| Compound | System | Functional | Remark | Result |
|---|---|---|---|---|
| gas-phase conversion of GeCl4 to GeCl3SiHCl2 via silylation by SiH2Cl2 with release of HCl | - | transition-state theory with Eckart tunneling on ωB97M-V//ωB97X-D3(BJ) | not checked against measurements | log10 k_HPL at 100 °C (k in cm³/molecule/s) -49.8; log10 k_HPL at 200 °C (k in cm³/molecule/s) -42.3; log10 k_HPL at 300 °C (k in cm³/molecule/s) -37.3; log10 k_HPL at 400 °C (k in cm³/molecule/s) -33.8 |
| gas-phase ligand-exchange reaction HfCl4 + SiH3N(CH3)2 → Hf(N(CH3)2)Cl3 + SiH3Cl | - | transition-state theory with Eckart tunneling on PW6B95-D3(BJ)//ωB97X-D3(BJ) | not checked against measurements | log10 k_HPL at 100 °C (k in cm³/molecule/s) -18.8; log10 k_HPL at 200 °C (k in cm³/molecule/s) -18.0; log10 k_HPL at 300 °C (k in cm³/molecule/s) -17.5; log10 k_HPL at 400 °C (k in cm³/molecule/s) -17.1 |
| ligand redistribution ZnCl2(g) + SiH2Cl2(g) → ZnHCl(g) + SiHCl3(g) | - | transition-state theory with Eckart tunneling on r2SCAN-D4//ωB97X-D3(BJ) | not checked against measurements | log10 k_HPL at 100 °C (k in cm³/molecule/s) -24.5; log10 k_HPL at 200 °C (k in cm³/molecule/s) -22.2; log10 k_HPL at 300 °C (k in cm³/molecule/s) -20.8; log10 k_HPL at 400 °C (k in cm³/molecule/s) -19.7 |
| the gas-phase abstraction MoH2Cp2 + O → MoHCp2 + OH | - | transition-state theory with Eckart tunneling on PBE0-D3(BJ)//ωB97X-D3(BJ) | not checked against measurements; in ωB97M-V at 300 °C it's limited by collisions, so only an upper bound; overstated, as the saddle lies below the reactants; the pair may be trapped as a complex | log10 k_HPL at 100 °C (k in cm³/molecule/s) -9.2; log10 k_HPL at 200 °C (k in cm³/molecule/s) -9.2; log10 k_HPL at 300 °C (k in cm³/molecule/s) -9.2; log10 k_HPL at 400 °C (k in cm³/molecule/s) -9.1 |
| the gas-phase abstraction TaF5 + H → TaF4 + HF | - | transition-state theory with Eckart tunneling on r2SCAN-D4//ωB97X-D3(BJ) | not checked against measurements; strong spin-orbit coupling is left out | log10 k_HPL at 100 °C (k in cm³/molecule/s) -18.0; log10 k_HPL at 200 °C (k in cm³/molecule/s) -16.4; log10 k_HPL at 300 °C (k in cm³/molecule/s) -15.3; log10 k_HPL at 400 °C (k in cm³/molecule/s) -14.6 |
| ligand redistribution TiI4(g) + SiCl4(g) → TiClI3(g) + SiCl3I(g) | - | transition-state theory with Eckart tunneling on ωB97M-V//ωB97X-D3(BJ) | not checked against measurements | log10 k_HPL at 100 °C (k in cm³/molecule/s) -32.7; log10 k_HPL at 200 °C (k in cm³/molecule/s) -28.9; log10 k_HPL at 300 °C (k in cm³/molecule/s) -26.3; log10 k_HPL at 400 °C (k in cm³/molecule/s) -24.5 |
| the gas-phase addition RuO4 + NH3 → RuO2(NH2O)(OH) | - | transition-state theory with Eckart tunneling on CCSD(T)//ωB97X-D3(BJ) | not checked against measurements; a large T1 diagnostic; part of the path wasn't followed, so the barrier may be higher; may be far slower at low pressure; its basis overbinds saddles with such heavy atoms, so the barrier is probably too low | log10 k_HPL at 100 °C (k in cm³/molecule/s) -26.7; log10 k_HPL at 200 °C (k in cm³/molecule/s) -23.8; log10 k_HPL at 300 °C (k in cm³/molecule/s) -21.8; log10 k_HPL at 400 °C (k in cm³/molecule/s) -20.4 |
| gas-phase abstraction Si(CH3)3(N(CH3)2) + CH3 → Si(CH2)(CH3)2(N(CH3)2) + CH4 | - | transition-state theory with Eckart tunneling on r2SCAN-D4//ωB97X-D3(BJ) | - | log10 k_HPL at 100 °C (k in cm³/molecule/s) -17.2; log10 k_HPL at 200 °C (k in cm³/molecule/s) -16.5; log10 k_HPL at 300 °C (k in cm³/molecule/s) -16.0; log10 k_HPL at 400 °C (k in cm³/molecule/s) -15.5 |
| gas-phase protolysis Cu(acac)2 + N2H4 → Cu(NH2NH)(acac) + Hacac | Hacac: acetylacetone (enol), acac: acetylacetonate | transition-state theory with Eckart tunneling on PBE0-D3(BJ)//ωB97X-D3(BJ) | the same calculation in ωB97M-V missed its lab check on rates | log10 k_HPL at 100 °C (k in cm³/molecule/s) -20.8; log10 k_HPL at 200 °C (k in cm³/molecule/s) -19.4; log10 k_HPL at 300 °C (k in cm³/molecule/s) -18.4; log10 k_HPL at 400 °C (k in cm³/molecule/s) -17.7 |
| gas-phase conversion of Pt(CH2CHCH2)2 to Pt(CH2CHCH2)(CH3O) via protonolysis by CH3OH with release of CH3CHCH2 | - | transition-state theory with Eckart tunneling on ωB97M-V//ωB97X-D3(BJ) | this method missed its lab check on rates | log10 k_HPL at 100 °C (k in cm³/molecule/s) -23.3; log10 k_HPL at 200 °C (k in cm³/molecule/s) -21.4; log10 k_HPL at 300 °C (k in cm³/molecule/s) -20.1; log10 k_HPL at 400 °C (k in cm³/molecule/s) -19.1 |
| gas-phase conversion of TaCl5 to Ta(SiCl3)Cl4 via silylation by SiHCl3 with release of HCl | - | transition-state theory with Eckart tunneling on ωB97M-V//ωB97X-D3(BJ) | not checked against measurements | log10 k_HPL at 100 °C (k in cm³/molecule/s) -36.9; log10 k_HPL at 200 °C (k in cm³/molecule/s) -32.3; log10 k_HPL at 300 °C (k in cm³/molecule/s) -29.2; log10 k_HPL at 400 °C (k in cm³/molecule/s) -27.1 |
| protonolysis reaction NbCl5 + CH3CH(CH3)OH → Nb(CH3CH(CH3)O)Cl4 + HCl in the gas phase | - | transition-state theory with Eckart tunneling on PBE0-D3(BJ)//ωB97X-D3(BJ) | the same calculation in ωB97M-V missed its lab check on rates; overstated, as the saddle lies below the reactants | log10 k_HPL at 100 °C (k in cm³/molecule/s) -13.7; log10 k_HPL at 200 °C (k in cm³/molecule/s) -14.0; log10 k_HPL at 300 °C (k in cm³/molecule/s) -14.2; log10 k_HPL at 400 °C (k in cm³/molecule/s) -14.3 |
| the gas-phase protolysis Al(CH3CH(CH3)O)(CH3)2 + HCOOH → Al(CH3CH(CH3)O)(HCOO)(CH3) + CH4 | - | transition-state theory with Eckart tunneling on PW6B95-D3(BJ)//ωB97X-D3(BJ) | the same calculation in ωB97M-V missed its lab check on rates; overstated, as the saddle lies below the reactants | log10 k_HPL at 100 °C (k in cm³/molecule/s) -9.4; log10 k_HPL at 200 °C (k in cm³/molecule/s) -9.8; log10 k_HPL at 300 °C (k in cm³/molecule/s) -10.7; log10 k_HPL at 400 °C (k in cm³/molecule/s) -11.4 |
| gas-phase abstraction from GaF3 by SiH3 to form GaF2 and SiH3F | - | transition-state theory with Eckart tunneling on CCSD(T)//ωB97X-D3(BJ) | this method's rates of abstraction were about tenfold off measurements; overstated, as the saddle lies below the reactants; its basis overbinds saddles with such heavy atoms, so the barrier is probably too low | log10 k_HPL at 100 °C (k in cm³/molecule/s) -9.8; log10 k_HPL at 200 °C (k in cm³/molecule/s) -10.3; log10 k_HPL at 300 °C (k in cm³/molecule/s) -10.7; log10 k_HPL at 400 °C (k in cm³/molecule/s) -11.0 |
| gas-phase reaction MoOCl4 + Si(OH)(CH3)(OSiH3)2 → MoO(OSi(CH3)(OSiH3)2)Cl3 + HCl | second reactant: a molecular model of a silanol beside a methyl; surface modeled: a low-k organosilicate | transition-state theory with Eckart tunneling on PW6B95-D3(BJ)//ωB97X-D3(BJ) | not checked against measurements | log10 k_HPL at 100 °C (k in cm³/molecule/s) -16.4; log10 k_HPL at 200 °C (k in cm³/molecule/s) -16.5; log10 k_HPL at 300 °C (k in cm³/molecule/s) -16.5; log10 k_HPL at 400 °C (k in cm³/molecule/s) -16.5 |
| the gas-phase ligand exchange RuF5 + AlH3 → RuHF4 + AlH2F | - | transition-state theory with Eckart tunneling on r2SCAN-D4//ωB97X-D3(BJ) | not checked against measurements; part of the path wasn't followed, so the barrier may be higher; overstated, as the saddle lies below the reactants; the pair may be trapped as a complex | log10 k_HPL at 100 °C (k in cm³/molecule/s) -9.4; log10 k_HPL at 200 °C (k in cm³/molecule/s) -9.3; log10 k_HPL at 300 °C (k in cm³/molecule/s) -9.3; log10 k_HPL at 400 °C (k in cm³/molecule/s) -9.5 |
| the gas-phase protolysis SiH(CH3)3 + HCl → SiCl(CH3)3 + H2 | - | transition-state theory with Eckart tunneling on r2SCAN-D4//ωB97X-D3(BJ) | the same calculation in ωB97M-V missed its lab check on rates | log10 k_HPL at 100 °C (k in cm³/molecule/s) -28.4; log10 k_HPL at 200 °C (k in cm³/molecule/s) -25.1; log10 k_HPL at 300 °C (k in cm³/molecule/s) -23.0; log10 k_HPL at 400 °C (k in cm³/molecule/s) -21.4 |
| formation of SiH2FSiF3 from SiF4 and SiH2 via gas-phase insertion | - | transition-state theory with Eckart tunneling on ωB97M-V//ωB97X-D3(BJ) | this method missed its lab check on rates; may be far slower at low pressure | log10 k_HPL at 100 °C (k in cm³/molecule/s) -15.0; log10 k_HPL at 200 °C (k in cm³/molecule/s) -14.5; log10 k_HPL at 300 °C (k in cm³/molecule/s) -14.2; log10 k_HPL at 400 °C (k in cm³/molecule/s) -13.9 |
| bimolecular gas-phase abstraction step H + MoI4 → MoI3 + HI | - | transition-state theory with Eckart tunneling on ωB97M-V//ωB97X-D3(BJ) | not checked against measurements; in ωB97M-V at 300 °C it's limited by collisions, so only an upper bound; a lower saddle may exist; overstated, as the saddle lies below the reactants | log10 k_HPL at 100 °C (k in cm³/molecule/s) -8.7; log10 k_HPL at 200 °C (k in cm³/molecule/s) -8.6; log10 k_HPL at 300 °C (k in cm³/molecule/s) -8.6; log10 k_HPL at 400 °C (k in cm³/molecule/s) -8.5 |
| ligand redistribution PtCl2(CO)2(g) + BH3(g) → PtHCl(CO)2(g) + BH2Cl(g) | - | transition-state theory with Eckart tunneling on CCSD(T)//ωB97X-D3(BJ) | not checked against measurements; overstated, as the saddle lies below the reactants; its basis overbinds saddles with such heavy atoms, so the barrier is probably too low | log10 k_HPL at 100 °C (k in cm³/molecule/s) -12.0; log10 k_HPL at 200 °C (k in cm³/molecule/s) -12.3; log10 k_HPL at 300 °C (k in cm³/molecule/s) -12.4; log10 k_HPL at 400 °C (k in cm³/molecule/s) -12.5 |
| ligand redistribution AlF3(g) + SiH2Cl2(g) → AlHF2(g) + SiHCl2F(g) | - | transition-state theory with Eckart tunneling on PBE0-D3(BJ)//ωB97X-D3(BJ) | not checked against measurements | log10 k_HPL at 100 °C (k in cm³/molecule/s) -18.2; log10 k_HPL at 200 °C (k in cm³/molecule/s) -17.4; log10 k_HPL at 300 °C (k in cm³/molecule/s) -16.8; log10 k_HPL at 400 °C (k in cm³/molecule/s) -16.4 |
| gas-phase silylation SiH(N(CH3)2)3 + SiH4 → CH3N(CH3)Si(N(CH3)2)(SiH3)N(CH3)CH3 + H2 | - | transition-state theory with Eckart tunneling on PW6B95-D3(BJ)//ωB97X-D3(BJ) | not checked against measurements | log10 k_HPL at 100 °C (k in cm³/molecule/s) -50.7; log10 k_HPL at 200 °C (k in cm³/molecule/s) -43.1; log10 k_HPL at 300 °C (k in cm³/molecule/s) -38.0; log10 k_HPL at 400 °C (k in cm³/molecule/s) -34.3 |
| the gas-phase oxidative addition Ru(C6H6) + NH3 → RuH(C6H6)(NH2) | - | transition-state theory with Eckart tunneling on PBE0-D3(BJ)//ωB97X-D3(BJ) (ωB97X-V for some structures) | the same calculation in ωB97M-V missed its lab check on rates; needs a change of spin, so may be far slower; may be far slower at low pressure | common logarithm of the limiting high-pressure second-order rate constant in cm³/(molecule·s) at 100 °C via the triplet pathway -13.4; common logarithm of the limiting high-pressure second-order rate constant in cm³/(molecule·s) at 200 °C via the triplet pathway -13.2; common logarithm of the limiting high-pressure second-order rate constant in cm³/(molecule·s) at 300 °C via the triplet pathway -13.0; common logarithm of the limiting high-pressure second-order rate constant in cm³/(molecule·s) at 400 °C via the triplet pathway -12.8 |
| gas-phase protolysis Ru(EtCp)(dmpd) + N2H4 → Ru(NH2NH)(EtCp) + Hdmpd | Hdmpd: 2,4-dimethyl-1,3-pentadiene, dmpd: 2,4-dimethylpentadienyl | transition-state theory with Eckart tunneling on r2SCAN-D4//ωB97X-D3(BJ) | the same calculation in ωB97M-V missed its lab check on rates | log10 k_HPL at 100 °C (k in cm³/molecule/s) -26.5; log10 k_HPL at 200 °C (k in cm³/molecule/s) -22.3; log10 k_HPL at 300 °C (k in cm³/molecule/s) -20.0; log10 k_HPL at 400 °C (k in cm³/molecule/s) -19.0 |